According to r2SCAN+rVV10, a gain peak (mostly the O-H stretch of hydrogen-bonded OH bonded to two Hf; the 2nd highest in wavenumber of 3 such) in the infrared difference spectrum (after less before, reacting groups only, field normal to the surface, 20 cm-1 line width) of the step O-H* + TaCl5 → O-TaCl4* + HCl on hydroxylated m-HfO2(-111) with 2.3 terminal and 2.3 bridging OH groups per nm² (cell covering 1.3 square nanometres) (remark: such values missed their lab check in r2SCAN+rVV10; the product may have lower forms) has a vibrational frequency in the harmonic approximation of 3326 cm⁻¹.
At the HSE06 ΔSCF on r2SCAN+rVV10 geometries level, a C atom (bonded to 3 H and C; 3.6 Å above the adsorbate-free surface's top heavy atom) of intact adsorbed AlEt3 on dried amorphous SiO2, with strained, exposed Si and 1.4 free OH per nm² (coverage 0.69 per nm²) (remark: not checked against measurements; one small patch, and a learned potential made the glass; the surface is metastable, as it has a lower form; at best metastable, as a reacted form is lower) shows a C 1s XPS chemical shift vs. C bonded to 3 H and one C in gaseous triethylaluminium of -0.81 eV.
At the BEEF-vdW on rescaled rev-vdW-DF2 geometries level, Zn_Ti in Ti5Si3(0001) (Si/Ti-terminated, site depth 5.1 Å) (remark: the same calculation in rev-vdW-DF2 missed its lab check on pure metals) shows a formation energy of substitutional Zn on the Ti site (referenced to the elemental solids) of 1.76 eV.
According to rev-vdW-DF2//r2SCAN+rVV10, SiH2I2 on the hydroxylated (111) surface of cubic bixbyite In2O3, 3.4 bridging OH nm⁻² (not dissociated, surface concentration 0.56E14 cm-2) (remark: not checked against measurements; at best metastable, as a reacted form is lower in r2SCAN+rVV10) has an E_ads (negative for stable adsorption) of -1.10 eV.